DFT results

* α-cristobalite SiO$_2$(101) with 4.9 Q³ silanols/nm², Sn atom (in C4H13N2OSn; bonded to O and 2 N, and to O of the surface) of the adsorbed product of the step O-Sn(NMe2)3* + H2O → O-Sn(NMe2)2(OH)* + HNMe2 (earlier: Sn(NMe2)4 binds at O-H and loses NMe2 as HNMe2), adsorbate coverage of 0.61 per nm²: r2SCAN ΔSCF on r2SCAN+rVV10 geometries (remark: its lab check passed, but had no case like this; its calibration, in a metal, may not carry over; the product may have lower forms) core-level Sn 3d5/2 binding energy (from the vacuum level of the adsorbate-free surface, calibrated to one measured line) 492.81 eV